{"formula": "biaxially strained H-covered Si(001)-(2×1), ε = +1.5%", "case": "reaction H* + H* → H2(g) (recombinative desorption; both atoms leave one Si atom) with both atoms from the first of two neighbouring top atoms that aren't dimerised (SiH-H and SiH-H), 2.44 nm² cell", "xc": "rev-vdW-DF2//r2SCAN+rVV10", "remark": "r2SCAN+rVV10 missed its lab check on barriers; includes a rearrangement after desorption", "overall energy barrier including desorption (largest rise from any state to a later one) [eV]": 1.86}
{"formula": "SiO₂(0001) (α-quartz, 9.7 geminal SiOH/nm²)", "case": "etch step (*O)2Si(OH)2 + H2O(g) + NH3(g) → (*O)Si(OH)3 + *OH + NH3(g) (H2O breaking the Si-O back bond, with NH3 as the proton's relay), 1.44 nm² cell", "xc": "r2SCAN+rVV10", "remark": "this method missed its lab check on barriers; a better way to the gas may need less", "overall energy barrier (largest increase from any state to a subsequent one, including desorption) [eV]": 1.64}
{"formula": "inward migration of hydrogen at the stepped (321) surface of molybdenum", "case": "the most weakly bound atom of an adsorbed layer of 10.8 H atoms/nm² (6 per cell), with the others left on the surface, from its most stable site on the surface to that up to 2.15 Å deep", "xc": "BEEF-vdW on rescaled rev-vdW-DF2 geometries", "remark": "not checked against measurements; a lower route may have been missed", "overall energy barrier without zero-point correction [eV]": 1.33}
{"formula": "inward diffusion of C at the Ru(10-10) surface", "case": "1.4 C atoms/nm², from its most stable site on the surface to that up to 2.15 Å deep", "xc": "BEEF-vdW on rescaled rev-vdW-DF2 geometries", "remark": "a lower route may have been missed", "overall energy barrier without zero-point correction [eV]": 0.84}
{"formula": "monoclinic HfO₂(1̄11) ALD starting surface with 2.3 terminal hydroxyls and 2.3 bridging hydroxyls (OH) per nm²", "case": "reaction O-H* + Hf(NEt2)4 → O-Hf(NEt2)3* + HNEt2 (first ligand exchange), 1.31 nm² cell", "xc": "RPBE//r2SCAN+rVV10", "remark": "r2SCAN+rVV10 missed its lab check on barriers; crowded by its periodic images; includes a rearrangement after desorption", "overall energy barrier including desorption (largest rise from any state to a later one) [eV]": 1.33}